Calculated properties

SrHf4O9 (strontium hafnium oxide) in I-4 by r2SCAN meta-GGA -> electronic contribution to the dielectric constant from r2SCAN 4.36
Sr7Fe2O10 (strontium iron oxide) in R-3m by r²SCAN+U -> maximum magnetic moment on an individual atom 3.69 μ_B, saturation magnetization 0.00 T, magnetic energy difference ΔE = E_other − EFM (lowest-energy other order) -89 meV per magnetic atom